Crystal & Symmetry & System & Method & Formation energy [eV per atom] & observed \\
\hline
TiTaO4 & I-4m2 & - & r2SCAN meta-GGA & -3.1 & - \\
TiCa$_{2}$BaO$_{5}$ & I4/mcm & - & r2SCAN+U & -3.3 & - \\
Rb3TaS4 & I-43m & - & DFT (PBE) & -1.3 & - \\
AgTeI & P4$_{1}$ & - & r2SCAN+rVV10 & -0.2 & - \\
Mg$_{4}$Li$_{5}$SiAs$_{3}$ & P$\bar{4}$2m & - & r2SCAN meta-GGA & -0.7 & - \\
YScSnI2 & P2/m & - & r2SCAN meta-GGA & -1.2 & - \\
MnP-type FeP & Pnma & - & DFT (PBE) & -0.6 & formation enthalpy = -30 kcal/mol (298 K) \\
TiCoPd2 & P4/mmm & no spin & r2SCAN meta-GGA & -0.3 & - \\
Cd$_{4}$OF$_{6}$ & P$\bar{4}$3m & - & r2SCAN meta-GGA & -2.1 & - \\
Bi$_{2}$Ir & Pnma & - & r2SCAN meta-GGA & 0.0 & - \\
chalcopyrite InLiSe$_{2}$ & I$\bar{4}$2d & - & r2SCANh & -1.1 & - \\
BaBeGe2Te6 & P1 & - & r2SCAN meta-GGA & -0.5 & - \\